First-principles data

compound; symmetry; case; method; result
SrNiPt; Imma; -; SevenNet-0 (machine-learned potential); E_form -0.41 eV/atom
LuY₂LaO₆; P3m1; -; HSE06@PBE; computed minimum direct band gap 6.079 eV
KSrCO3F; P-6m2; +1.5% uniaxial strain along [0001], other dimensions held; PBE; conduction-band effective mass 0.62 m_e
Li2NiHfS4; P2/m; -; PBEsol; compression modulus 56 GPa